Relaxed structures from a DFT study of Al on Ti's site next to F on O's site in TiO2 (P42/mnm)

They can include metastable forms, forms that only their symmetry keeps from distorting, and reference structures, such as a clean host or a free molecule. Many lattices were held, and may come from another functional. Learned potentials proposed many of the starting structures, and made any amorphous part.

A supercell with the defect (1 Al, 1 F, 95 O and 47 Ti atoms), relaxed in r2SCAN:
144
Lattice="0 9.1924 8.8595 9.1924 0 -8.8595 0 9.1924 -8.8595" pbc="T T T"
O 7.798 7.817 -14.773
O 8.292 5.495 -13.29
O 8.312 10.073 -13.304
Ti 6.939 11.463 -13.313
O 7.797 7.794 -11.816
Ti 4.589 9.195 -11.815
Ti 9.173 9.21 -11.752
O 6.004 10.584 -11.823
O 7.797 12.379 -11.817
Ti 9.177 13.788 -11.815
O 8.295 5.499 -10.334
Ti 6.911 6.912 -10.335
O 5.497 8.294 -10.34
O 3.699 10.089 -10.337
O 8.288 10.088 -10.327
Ti 6.876 11.475 -10.341
O 5.499 12.88 -10.325
O 8.3 14.691 -10.336
O 5.989 6.002 -8.86
O 3.194 7.791 -8.862
O 7.793 7.795 -8.855
Ti 4.59 9.176 -8.861
O 5.997 10.586 -8.86
O 7.794 12.384 -8.864
Ti 9.185 13.769 -8.861
O 7.797 3.191 -8.849
F 8.315 0.881 -7.481
Ti 6.777 2.419 -7.398
O 5.479 3.713 -7.384
O 3.685 5.505 -7.375
O 8.288 5.493 -7.382
Ti 2.24 6.947 -7.396
Ti 6.886 6.884 -7.374
O 0.87 8.324 -7.423
O 5.491 8.293 -7.381
O 3.693 10.084 -7.384
O 8.294 10.089 -7.376
Ti 2.257 11.447 -7.409
Ti 6.886 11.496 -7.384
O 5.494 12.889 -7.387
O 8.299 14.69 -7.385
Ti 6.922 16.109 -7.395
O 6.023 1.384 -5.931
O 3.195 3.203 -5.906
O 7.808 3.172 -5.931
Ti 4.549 4.615 -5.904
O 1.392 6.008 -5.903
O 5.986 5.994 -5.906
O 3.186 7.802 -5.905
O 7.79 7.792 -5.902
Ti 4.601 9.203 -5.91
Ti 9.175 9.177 -5.866
O 1.37 10.583 -5.916
O 5.999 10.59 -5.902
O 3.193 12.38 -5.909
O 7.797 12.387 -5.905
Ti 4.575 13.767 -5.901
O 6.004 15.189 -5.914
Ti 0.092 9.08 -5.824
O 3.707 0.904 -4.436
Ti 2.295 2.299 -4.416
O 0.902 3.702 -4.428
O 5.501 3.692 -4.44
O 3.705 5.492 -4.419
O 8.284 5.483 -4.436
Ti 2.362 6.862 -4.428
Ti 6.868 6.876 -4.411
O 0.914 8.279 -4.416
O 5.489 8.29 -4.428
O 3.694 10.091 -4.431
O 8.298 10.09 -4.413
Ti 2.294 11.495 -4.436
Ti 6.917 11.496 -4.429
O 0.896 12.888 -4.432
O 5.504 12.883 -4.434
O 3.703 14.684 -4.435
Ti 2.342 16.058 -4.426
Ti 6.863 16.062 -4.437
O 5.491 17.482 -4.433
Ti 0 4.601 -2.954
O 1.405 5.996 -2.957
O 3.2 7.792 -2.951
O 7.799 7.794 -2.96
Ti 4.605 9.209 -2.954
O 1.397 10.586 -2.952
O 3.194 12.386 -2.965
O 1.394 15.188 -2.96
O 5.998 15.187 -2.957
O 3.193 16.989 -2.953
O 3.201 3.193 -2.948
Ti 4.65 4.549 -2.943
O 6 5.992 -2.943
O 6.005 10.588 -2.949
O 7.802 12.384 -2.944
Ti 4.647 13.736 -2.927
Ti 2.289 2.291 -1.453
O 0.897 3.7 -1.477
O 3.703 5.489 -1.476
Ti 2.301 6.884 -1.483
Ti 6.94 6.943 -1.45
O 0.897 8.292 -1.47
O 5.503 8.304 -1.477
O 3.701 10.097 -1.475
Ti 6.977 11.404 -1.465
Ti 2.303 11.498 -1.475
O 0.898 12.889 -1.48
O 5.486 12.895 -1.464
O 3.689 14.688 -1.496
Ti 2.234 16.119 -1.483
O 8.317 10.068 -1.425
O 0.893 17.485 -1.446
O 1.366 1.372 0.001
O 3.185 3.187 0.002
Ti 0.003 4.598 -0.001
Ti 4.59 4.629 0.01
O 1.401 5.996 0.002
O 6.007 6.009 -0.004
O 3.199 7.794 0
O 7.824 7.83 0.007
Ti 0.006 9.189 0.046
Ti 4.594 9.186 -0.002
O 1.396 10.59 -0.002
O 6.004 10.59 0.013
O 3.188 12.395 0.004
Ti 4.533 13.856 -0.044
O 1.398 15.187 0.002
Al 0.038 18.354 -0.03
O 0.899 3.7 1.474
O 3.699 5.496 1.477
Ti 2.294 6.904 1.477
O 0.901 8.292 1.485
O 5.494 8.293 1.473
O 3.699 10.095 1.477
Ti 2.29 11.478 1.484
O 0.896 12.888 1.479
Ti 0.014 4.603 2.95
Ti 4.604 9.191 2.949
O 1.4 5.994 2.951
O 3.199 7.794 2.951
O 1.398 10.591 2.957
Ti 0.008 13.801 2.951
O 0.899 8.293 4.441
Ti 0.028 9.178 5.93
O 1.4 10.586 5.905
